Simulation summary

Calculations on MgIn2S4 in R-3m with r2SCAN+rVV10 yield an average QTAIM charge of Mg of 1.70 e, an average QTAIM charge of In of 1.32 e and an average QTAIM charge of S of -1.08 e.

Calculations on AlNiLa<sub>4</sub> in P2<sub>1</sub>/m, monoclinic with DFT (r2SCAN) yield a N_5d(E<sub>F</sub>) of La in states/(eV·La atom) of 0.95, a N_4f(E<sub>F</sub>) of La in states/(eV·La atom) of 0.10, a N_3d(E<sub>F</sub>) of Ni in states/(eV·Ni atom) of 0.31 and a N_3p(E<sub>F</sub>) of Al in states/(eV·Al atom) of 0.51.

Calculations on TbRbCs<sub>2</sub>Cl<sub>6</sub> in P2<sub>1</sub>/c, monoclinic with r2SCAN+rVV10 yield a nearest-neighbour bond length d(Tb–Cl) of 2.64 Å, a nearest-neighbour bond length d(Rb–Cl) of 3.13 Å and a nearest-neighbour bond length d(Cs–Cl) of 3.45 Å.

Calculations on In<sub>6</sub>PdCa in P4/mmm, tetragonal with DFT (r2SCAN) yield a hyperbolic window width of 0.00 eV and an interband ε<sub>2</sub> averaged over 800–2500 nm of 34.